Simulation summary

[r²SCAN] rhombohedral ordered AlP0.8Sb0.2 (R3m): volume per atom = 22.1 Å³/atom
[PET-OMAD-S (machine-learned potential)] orthorhombic TaGeW2Si2 (Amm2): volume per atom = 14.9 Å³/atom